Computed values

trigonal ordered Sn<sub>0.5</sub>Si<sub>0.5</sub>O<sub>2</sub> (P312), (0001) plane strained biaxially by -1.5% by SCAN+rVV10 (remark: doubtful: the cell's symmetry or starting geometry may have kept it from a lower structure) → reciprocal of the direction-averaged inverse hole effective mass 1.491 mₑ
tetragonal Sc<sub>5</sub>PSe<sub>4</sub> (I4/m), under 2 GPa pressure by r²SCAN → DOS within ~0.2 eV of E<sub>F</sub> 0.466 states/eV per atom
tetragonal Co<sub>4</sub>Ga<sub>3</sub>Sn (P4/mmm) by r²SCAN → DOS within ~0.2 eV of E<sub>F</sub> 0.543 states/eV per atom
C12H4Br4O2 (P21/c), at 2 GPa by r2SCAN+D3(BJ) (remark: without LO-TO splitting) → highest Γ-point phonon frequency 3232 1/cm
TaCo2B4 (Immm) by MS-B86bl → DOS within ~0.2 eV of E<sub>F</sub> 0.246 states/eV per atom
monoclinic ZrPd<sub>2</sub>RuSi<sub>4</sub> (Pm) by OFR2 → calculated VBM–CBM gap 0.00 eV
orthorhombic NiAg<sub>8</sub>In<sub>5</sub> (Amm2) by r²SCAN → lattice parameter along the a axis 4.603 Å, cell length b 3.110 Å, c 36.34 Å, crystallographic density D<sub>x</sub> 9.547 g/cm³, ⟨d<sub>NN</sub>⟩ 2.856 Å, shortest Ni–X distance (X in the first shell) 2.843 Å
monoclinic Fe<sub>5</sub>Co<sub>2</sub>Ni<sub>5</sub> (C2/m), shear strain of +3.38% between the [010] and [001] directions by r²SCAN → ⟨d<sub>NN</sub>⟩ 2.425 Å, shortest Co–X distance (X in the first shell) 2.399 Å, longest Co–neighbour distance in the first coordination sphere 2.608 Å